Simulation summary

compound, space group, case, method, result
Y3Mg3Ir2Pd, P-62m, "(10-10) surface, ending in Y over Ir", r²SCAN, outward relaxation of surface Y atoms relative to the slab center -0.10 Å
selenium monosulfide(010), Fddd, "top layer S, then 2 Se", r2SCAN+rVV10, outward relaxation of surface S atoms relative to the slab center -0.03 Å
CaP4, P21/c, "(100) surface, ending in half a plane of Ca over P", r²SCAN, outward relaxation of surface Ca atoms relative to the slab center -1.20 Å
SrCaLaBiO₆(010), Pc, "top layer O, then O and LaO", r²SCAN, outward relaxation of surface O atoms relative to the slab center -0.43 Å
Ca₄Mn₂O₇(100), Cmce, "top layer 2 O, then 2 Ca", r2SCAN+U, outward relaxation of surface O atoms relative to the slab center 0.00 Å
CuGa₂O(SeO₃)₃(010), Pmna, "top layer half a layer of O, then Se, Ga, 2 O, half a layer of O and O", r²SCAN, outward relaxation of surface O atoms relative to the slab center -0.25 Å
Sr2GaSbO6, I4/m, "(100) surface, ending in 2 O over Sr2GaSbO2", r²SCAN, outward relaxation of surface O atoms relative to the slab center -0.09 Å
BaMn3(PO4)3, Imma, "(110) surface, ending in half a plane of Mn over O", r²SCAN, outward relaxation of surface Mn atoms relative to the slab center -0.77 Å
Rb₆HgSe₄(101̄0), P6₃mc, "top layer 2 Rb, then Se", r2SCAN+rVV10, outward relaxation of surface Rb atoms relative to the slab center -0.07 Å
MgSnAsP(010), Cc, "top layer Mg, then SnAsP", r2SCAN+rVV10, outward relaxation of surface Mg atoms relative to the slab center -0.41 Å
GaRuO₄(111̄), P2₁/c, "top layer O, then GaRuO₂", r²SCAN, outward relaxation of surface O atoms relative to the slab center 0.00 Å
LaMg2, P63/mmc, "(10-11) surface, ending in half a plane of Mg over 2 Mg", r²SCAN, outward relaxation of surface Mg atoms relative to the slab center -0.22 Å